cubic magnesia (space group Fm-3m), O-site B (B_O) by r²SCAN (remark: may be far off, from a poor partition) => net atomic charge of B from Bader analysis, defect charge state +4 2.34 e
tetragonal ordered Mg₀.₅Zn₀.₅Se (space group P-4m2), B in an interstitial position (Bᵢ), alloy with ordered site occupancies by r²SCAN+rVV10 => net atomic charge of B from Bader analysis, defect charge state +3 0.75 e, net atomic charge of B from Bader analysis, defect charge state +1 0.49 e, net atomic charge of B from Bader analysis, defect charge state 0 0.22 e, net atomic charge of B from Bader analysis, defect charge state -1 0.07 e